Simulation summary

* rhombohedral Tb₇RhBr₁₂ (R3̄): r²SCAN+rVV10 elastic constant (C15) -1.5 GPa